Calculated properties

Compound  Case  Theory  Maximum restoring force F<sub>max</sub> on H [eV/Å]  Upward displacement of the H atom at maximum force [Å]  Polar angle of the outgoing velocity as the H comes free [deg]  in-plane E<sub>k</sub> of the H recoil as it escapes the surface [eV]  Slab KE as H clears the surface [eV]  Largest displacement of any substrate atom when the hydrogen atom breaks free of the surface [Å]
surface obtained by adding 0.8 HCl units per nm² to clean Ge(100) with p(2×2) dimer buckling  recoil ejection of H from the surface, 3.266 eV H recoil perpendicular to and away from the surface, site 0.52 Å below the outermost atom, 1 H–Ge surface bond, cell area 1.28 nm², 0 K, one run  r²SCAN molecular dynamics  2.67  0.53  22  0.03  0.02  0.03
surface obtained by adding 5.1 HBr units per nm² to clean Si(100) with p(2×2) dimer buckling  recoil ejection of H from the surface, 3.932 eV H recoil perpendicular to and away from the surface, site 1.07 Å below the outermost atom, 1 H–Si surface bond, cell area 1.18 nm², 0 K, one run  r²SCAN molecular dynamics  2.91  0.80  40  0.06  0.17  1.63